First-principles data

compound; case; method; remark; result
the aqueous cleavage of the Si-O bond of Si(OH)3-OSiH3 (a cluster model of SiO2) by F⁻; 1 further explicit water, etchant at 1 mol/L, associative path; r2SCAN-D4/SMD//B3LYP-D4; "this method missed its lab check; with so few waters the separated reactants lie too high, so the etchant seems too reactive"; "Gibbs energy barrier at 25 °C (largest rise from the reactants or any minimum reached first) 37.0 kJ/mol; log10 of the Eyring rate per bond in s⁻¹ (25 °C, 1 mol/L of etchant) 6.3"
aqueous oxidation of the Si-H bond of Si(OSiH3)3-H (a cluster model of silicon's native oxide) by ClO⁻; reactants plus 3 explicit H2O, etchant conc. 1 M, multistep oxidative route; PBE0-D3(BJ)/SMD//B3LYP-D4; this method missed its lab check; "Gibbs energy barrier at 25 °C (largest rise from the reactants or any minimum reached first) 58.3 kJ/mol; log10 of the Eyring rate per bond in s⁻¹ (25 °C, 1 mol/L of etchant) 2.6"
aqueous-phase oxidation of GeH3-SiH3 (a model cluster for SiGe) with H2O2 at the Ge-Si bond; explicit solvation by 3 further H2O, 1 mol/L etchant, a pathway other than the lowest identified, oxidation proceeding in one step; LC-ωPBE-D3(BJ)/SMD//B3LYP-D4; "this method missed its lab check; ωB97M-V's barriers for Ge and SiGe are far above those from measured etch rates"; Gibbs energy barrier at 25 °C (largest rise from the reactants or any minimum reached first) 160.5 kJ/mol
the aqueous cleavage of the Si-O bond of SiF3-OSi(OH)3 (a cluster model of SiO2) by HF with H3PO4; 3 further explicit waters, etchant at 1 mol/L, its parts already together, associative path; PBE0-D3(BJ)/SMD//B3LYP-D4; this method missed its lab check; "Gibbs energy barrier at 25 °C (largest rise from the reactants or any minimum reached first) 38.9 kJ/mol; log10 of the Eyring rate per bond in s⁻¹ (25 °C, 1 mol/L of preassociated etchant) 6.0"
aqueous Ti-O scission with F⁻ as the etching species (Ti(OH)3-OTi(OH)3 cluster for TiO2); 3 additional explicit H₂O, etchant at 1 mol L⁻¹, path starting with binding of the new group at the metal center; PBE0-D3(BJ)/SMD//B3LYP-D4; "this method missed its lab check; the metal has fewer neighbors than in many solids, so may react far more easily than its film; the metal may hold too few waters; ωB97M-V's barriers on metals are below measured ones; forms with a further bridge, which can be much lower, were left out"; "Gibbs energy barrier at 25 °C (largest rise from the reactants or any minimum reached first) 41.4 kJ/mol; log10 of the Eyring rate per bond in s⁻¹ (25 °C, 1 mol/L of etchant) 5.5"
the aqueous cleavage of the Si-O bond of Si(C(CH3)3)(OH)2-OSiH3 (a cluster model of a low-k film or a silane's monolayer) by F⁻; 3 further explicit waters, etchant at 1 mol/L, associative path; LC-ωPBE-D3(BJ)/SMD//B3LYP-D4; this method missed its lab check; "Gibbs energy barrier at 25 °C (largest rise from the reactants or any minimum reached first) 96.8 kJ/mol; log10 of the Eyring rate per bond in s⁻¹ (25 °C, 1 mol/L of etchant) -4.2"
H3PO4-mediated Ga–O bond scission in [Ga(OH)3–OSi(OH)3]⁻ (Ga silicate cluster model) in water; 3 additional explicit H₂O, etchant at 1 mol L⁻¹, path starting with binding of the new group at the metal center; r2SCAN-D4/SMD//B3LYP-D4; "this method missed its lab check; the metal has fewer neighbors than in many solids, so may react far more easily than its film; the metal may hold too few waters; ωB97M-V's barriers on metals are below measured ones; forms with a further bridge, which can be much lower, were left out"; "Gibbs energy barrier at 25 °C (largest rise from the reactants or any minimum reached first) 31.4 kJ/mol; log10 of the Eyring rate per bond in s⁻¹ (25 °C, 1 mol/L of etchant) 7.3"
aqueous cleavage of the P-O bond of PO(OH)2-OPO(OH)2 (a cluster model of phosphosilicate glass) by F⁻; plus 3 explicit H2O, etchant conc. 1 M, proceeding associatively; LC-ωPBE-D3(BJ)/SMD//B3LYP-D4; this method missed its lab check; "Gibbs energy barrier at 25 °C (largest rise from the reactants or any minimum reached first) 83.8 kJ/mol; log10 of the Eyring rate per bond in s⁻¹ (25 °C, 1 mol/L of etchant) -1.9"
aqueous-phase reaction of HF and H3O⁺ with the Si cluster model Si(OH)3-SiH3 that breaks the Si–Si bond; with 3 extra waters treated explicitly, 1 mol L⁻¹ preassembled etchant, via an associative path other than the lowest path identified; ωB97M-V/SMD//B3LYP-D4; this method missed its lab check; Gibbs energy barrier at 25 °C (largest rise from the reactants or any minimum reached first) 98.0 kJ/mol
aqueous cleavage of the Si-P bond of SiH2(OH)-PH2 (a cluster model of phosphorus-doped silicon) by water; neat H₂O, 3 added explicit H₂O, direct route other than the lowest-lying one located, no intermediate adduct; LC-ωPBE-D3(BJ)/SMD//B3LYP-D4; "this method missed its lab check; rough, as a constrained structure stands in for a saddle"; Gibbs energy barrier at 25 °C (largest rise from the reactants or any minimum reached first) 104.0 kJ/mol
F⁻-induced Ge-Ge bond breaking in GeF3-GeH3 (a germanium cluster model) in water; microsolvated by 3 extra waters, 1 mol/L etchant, associative route, not the most favorable path found; LC-ωPBE-D3(BJ)/SMD//B3LYP-D4; "this method missed its lab check; rough, as a constrained structure stands in for a saddle; ωB97M-V's barriers for Ge and SiGe are far above those from measured etch rates"; Gibbs energy barrier at 25 °C (largest rise from the reactants or any minimum reached first) 157.5 kJ/mol
aqueous reaction SiF3-N(SiH3)2 + OH⁻ (Si–N scission, SiN_x cluster model); plus 3 explicit H2O, etchant conc. 1 M, proceeding associatively; PBE0-D3(BJ)/SMD//B3LYP-D4; "this method missed its lab check; ωB97M-V's Si-N barriers are far below those from measured etch rates"; "Gibbs energy barrier at 25 °C (largest rise from the reactants or any minimum reached first) 82.1 kJ/mol; log10 of the Eyring rate per bond in s⁻¹ (25 °C, 1 mol/L of etchant) -1.6"